the bimolecular gas-phase abstraction step GeH3 + RhF6 → GeH3F + RhF5 was studied in r2SCAN-D4//ωB97X-D3(BJ) (remark: the same calculation in ωB97M-V missed its lab check on transition metals' reaction enthalpies), where its reaction enthalpy at 298 K equals -254.3 kJ/mol.

Within r2SCAN-D4//ωB97X-D3(BJ), the gas-phase ligand exchange Ti(N(CH3)2)3Cp + AlCl3 → Ti(N(CH3)2)3Cl + AlCpCl2 (remark: not checked against measurements) is found to have a reaction enthalpy at 298 K of -8.5 kJ/mol.